- ordered Ta0.5Nb0.5N [No. 59]: MACE-MPA-0 (machine-learned potential) energy relative to the Pmma ordering -10.12 meV per atom